Computed values

With PBEsol ΔSCF on r2SCAN+rVV10 geometries, we obtain for a surface Si atom (bonded to 3 Si, and to N of the adsorbate; 0.4 Å below the adsorbate-free surface's top heavy atom; one of 2 alike) beside intact adsorbed SiH2(NMe2)2 on clean Si(100)-p(2×2) surface with asymmetric dimers (0.85 nm⁻² coverage) (remark: its lab check passed, but had no case like this; partly dissociated, with a bond stretched by over 18%) a Si 2p3/2 core-level binding energy (CLBE, from the surface's pre-adsorption vacuum level, aligned to one measured peak) of 104.93 eV and a Si 2p3/2 binding energy shift relative to the substrate peak of 0.59 eV.
Calculations on a Si atom (in C4H11NSi; bonded to H and N, and to O of the surface) of the adsorbed product of the step O-SiH2(NEt2)* + H → O-SiH(NEt2)* + H2 (earlier: SiH2(NEt2)2 binds at O-H and loses NEt2 as HNEt2) on α-cristobalite SiO2(101) surface with 4.9 single silanol groups per nm² (0.61 nm⁻² coverage) with r2SCAN ΔSCF on r2SCAN+rVV10 geometries (remark: its lab check passed, but had no case like this; the product may have lower forms) yield a Si 2p3/2 core-level binding energy (CLBE, from the surface's pre-adsorption vacuum level, aligned to one measured peak) of 107.06 eV, a Si 2p3/2 binding energy shift relative to the substrate peak of -1.58 eV, an initial-state component of the Si 2p3/2 binding energy shift with respect to the substrate line of -1.00 eV and a final-state term of ΔEB(Si 2p3/2) relative to the substrate peak of -0.58 eV.
Calculations on a Si atom (bonded to 3 Cl and Si, and to N of the surface) of intact adsorbed Si2Cl6 on β-Si3N4(0001) with 6.0 NH2 and 6.0 NH per nm² (coverage 0.67 per nm²) with r2SCAN ΔSCF on r2SCAN+rVV10 geometries (remark: its lab check passed, but had no case like this) yield a Si 2p3/2 core-level binding energy (CLBE, from the surface's pre-adsorption vacuum level, aligned to one measured peak) of 106.59 eV, a Si 2p3/2 binding energy shift relative to the substrate peak of 1.92 eV, an initial-state component of the Si 2p3/2 binding energy shift with respect to the substrate line of 2.11 eV and a final-state term of ΔEB(Si 2p3/2) relative to the substrate peak of -0.19 eV.